Simulation summary

Fe2Zn3SiS8 (space group Aem2, no. 39) by a search for other structures (r2SCAN, from learned potentials' guesses) → energy difference E(lowest other structure found) − E(crystal) 4 meV per atom